Calculated properties

crystal	symmetry	functional	formation energy from the elements [eV atom⁻¹]
Fe3CuBe2Si2	P-4m2, no. 115	r2SCAN	-0.16
RbYTe5	P4bm, no. 100	r²SCAN+rVV10	-0.82